formula  system  method  result
the reactant complex of the gas-phase protolysis Al(CH3)3 + (CH3)2NNH2 → Al(CH3N(CH3)NH)(CH3)2 + CH4  singlet  ωB97X-D3(BJ)  scissile Al–C bond distance 1.98 Å; Al-C Mayer bond order (bond broken by the reaction) 1.03; scissile H–N bond distance 1.02 Å; H-N Mayer bond order (bond broken by the reaction) 0.97; r(Al–N) for the bond made in the reaction 2.06 Å; aluminum-nitrogen bond order from Mayer analysis for the bond that the reaction forms 0.49
gas-phase ligand-exchange reaction Al(C2H5)(CH3)2 + Zn(C2H5)2 → Al(C2H5)2(CH3) + Zn(C2H5)(CH3)  -  ωB97X-D3(BJ)  length of the first reactant's aluminum–carbon bond undergoing reaction 1.96 Å; Mayer bond order of the reacting Al-C bond in the first reactant 1.07; Hirshfeld charge of Al in the first reactant 0.58 e; length of the zinc–carbon bond that reacts in the second reactant 1.96 Å; Zn–C Mayer bond order in the second reactant (reacting bond) 0.97; Hirshfeld (stockholder) charge of zinc in the second reactant 0.48 e
transition state of the gas-phase ligand exchange MoCp(CO)2(NO) + Al(CH3)3 → Mo(CH3)(CO)2(NO) + Al(CH3)2Cp  singlet-state reaction  ωB97X-V  length of the developing aluminum–carbon bond 2.05 Å; Al–C Mayer bond order (forming bond) 0.77
intermediate of the gas-phase ligand exchange Rh(EtCp)(CO)2 + AlCl3 → RhCl(CO)2 + Al(EtCp)Cl2  total spin 0, having both the existing and the new bonds  ωB97X-D3(BJ)  r(Al–C) for the bond made in the reaction 2.02 Å; aluminum-carbon bond order from Mayer analysis for the bond that the reaction forms 0.95